DFT results

r2SCAN on HSE06 geometries run on 4H-SiC (P63mc), Pd on Si's site, 4H polytype, charge -2, spin 1, on the hexagonal site of Si, about C3v symmetry, nucleus: C with 3 Si at 1.81 to 1.83 Å and 1 Pd at 2.09 Å, 2.09 Å from the atom with the most spin, mean of 3 alike (remark: the ground state is unsure; in a test radical the isotropic part was over 25% off the all-electron value) finished: isotropic HFCC for ¹³C = 23.2 MHz, ¹³C anisotropic hyperfine parameter b (A∥ = a + 2b) = 10.7 MHz